First-principles data

r²SCAN run on orthorhombic Ca3LaSe4 in Cmmm finished: longest La bond length in the first coordination shell = 3.032 Å